Calculated properties

BaBiTaO6 (P-31c) by r2SCAN shifted to the HSE06 gap -> refractive index at 589 nm (across c) 2.18, refractive index at 589 nm (along c) 1.95
K4ScPu3O8 (potassium scandium plutonium oxide) (R-3m) by r2SCAN shifted to the HSE06 gap -> refractive index at 589 nm (across c) 2.97, refractive index at 589 nm (along c) 1.96
Na2CoCl4 (sodium cobalt chloride) (Pnma) by r2SCAN+U shifted to the HSE06 gap -> refractive index at 589 nm (along a) 1.62, refractive index at 589 nm (along b) 1.62, refractive index at 589 nm (along c) 1.64 [measured: refractive index = 1.58 (at 589 nm, greatest principal value)]
Dy4Bi2S9 (dysprosium bismuth sulfide) (Pnma) by r2SCAN shifted to the HSE06 gap -> refractive index at 589 nm (along a) 3.53, refractive index at 589 nm (along b) 3.30, refractive index at 589 nm (along c) 3.33
CuGaTeS (Cc) by r2SCAN shifted to the HSE06 gap -> refractive index at 589 nm (at 45° from a) 3.35, refractive index at 589 nm (along b) 3.42, refractive index at 589 nm (at 10° from c) 3.50
C14H10O8 (C2/c) by r2SCAN+rVV10 shifted to the HSE06 gap -> refractive index at 589 nm (at 32° from c) 1.81, refractive index at 589 nm (along b) 1.97, refractive index at 589 nm (at 14° from a) 2.51
ordered Cs1.5Na0.5MgPb (Pm) by r2SCAN shifted to the HSE06 gap -> refractive index at 589 nm (at 39° from c) 2.98, refractive index at 589 nm (along b) 3.02, refractive index at 589 nm (at 27° from a) 2.67
Co1 Li2 O7 P2 (C2/c) by r2SCAN+U shifted to the HSE06 gap -> refractive index at 589 nm (along b) 1.58, refractive index at 589 nm (at 14° from c) 1.58, refractive index at 589 nm (at 10° from a) 1.59
LaSc3S6 (lanthanum scandium sulfide) (P2_1/m) by r2SCAN shifted to the HSE06 gap -> refractive index at 589 nm (at 15° from a) 2.95, refractive index at 589 nm (along b) 3.01, refractive index at 589 nm (at 34° from c) 3.01
Cs8In2O7 (P21/c) by r2SCAN+rVV10 shifted to the HSE06 gap -> refractive index at 589 nm (along b) 1.89, refractive index at 589 nm (at 12° from a) 1.89, refractive index at 589 nm (at 41° from c) 1.92
Tl3Y3HfS8 (thallium yttrium hafnium sulfide) (R-3m) by r2SCAN+rVV10 shifted to the HSE06 gap -> refractive index at 589 nm (across c) 2.69, refractive index at 589 nm (along c) 2.78
MnSe (P4/nmm) by r2SCAN+rVV10 shifted to the HSE06 gap -> refractive index at 589 nm (across c) 2.85, refractive index at 589 nm (along c) 2.47 [measured: MnSe (Fm-3m): refractive index = 2.83 (extrapolated to infinite wavelength); MnSe (cubic, Fm-3m): refractive index = 2.697]
distorted inverse spinel LiCuVO4 by r2SCAN shifted to the HSE06 gap -> refractive index at 589 nm (along a) 2.19, refractive index at 589 nm (along b) 2.26, refractive index at 589 nm (along c) 2.07
Rb2NaInP2 (rubidium sodium indium phosphide) (Ibam) by r2SCAN+rVV10 shifted to the HSE06 gap -> refractive index at 589 nm (along a) 2.87, refractive index at 589 nm (along b) 2.93, refractive index at 589 nm (along c) 3.09
S1 Se1 Sn1 (P6_3mc) by r2SCAN+rVV10 shifted to the HSE06 gap -> refractive index at 589 nm (across c) 3.24, refractive index at 589 nm (along c) 3.16
Ge1 Se4 Tl4 (C2/c) by r2SCAN+rVV10 shifted to the HSE06 gap -> refractive index at 589 nm (at 5° from a) 3.79, refractive index at 589 nm (along b) 4.14, refractive index at 589 nm (nearly perpendicular to the ab plane) 4.27
Br1 O3 Rb1 U1 (P2_1/m) by r2SCAN shifted to the HSE06 gap + spin-orbit coupling -> refractive index at 589 nm (at 22° from a) 1.86, refractive index at 589 nm (at 36° from c) 1.91, refractive index at 589 nm (along b) 2.01
Rb-K-Bi compound Rb2KBi (P6_3/mmc) by r2SCAN+rVV10 shifted to the HSE06 gap -> refractive index at 589 nm (across c) 2.53, refractive index at 589 nm (along c) 2.39
H2 Mg1 O7 P2 (C2/c) by r2SCAN shifted to the HSE06 gap -> refractive index at 589 nm (at 46° from a) 1.56, refractive index at 589 nm (at 35° from c) 1.56, refractive index at 589 nm (along b) 1.63
CsKGeS3 (C2/m) by r2SCAN+rVV10 shifted to the HSE06 gap -> refractive index at 589 nm (along b) 1.94, refractive index at 589 nm (at 11° from a) 2.05, refractive index at 589 nm (at 49° from c) 2.07
Na2TcBr6 (sodium technetium bromide) (P2_1/c) by r2SCAN+rVV10 shifted to the HSE06 gap -> refractive index at 589 nm (along a) 2.26, refractive index at 589 nm (along b) 2.30, refractive index at 589 nm (perpendicular to the ab plane) 2.30
K2Y2TiS6 (C2/m) by r2SCAN+rVV10 shifted to the HSE06 gap -> refractive index at 589 nm (perpendicular to the ab plane) 2.34, refractive index at 589 nm (along a) 2.71, refractive index at 589 nm (along b) 2.74
C28H28Cl2Sn2 (P-1) by r2SCAN+rVV10 shifted to the HSE06 gap -> refractive index at 589 nm (at 36° from c) 1.76, refractive index at 589 nm (at 33° from b) 1.81, refractive index at 589 nm (at 48° from a) 1.92
Rb3CeDy3Se8 (rubidium cerium dysprosium selenide) (R-3m) by r2SCAN+rVV10 shifted to the HSE06 gap -> refractive index at 589 nm (across c) 2.64, refractive index at 589 nm (along c) 2.26